First-principles data

pristine (100) surface of TiN, HfI4 adsorbed, 1.16 nm² cell; r2SCAN+rVV10; d_min(Hf_molecule–N_surface) 2.04 Å; d_min(I_molecule–Ti_surface) 2.97 Å; maximum Hf-I bond elongation upon adsorption 6 %; net Bader charge on the adsorbed molecule -0.48 e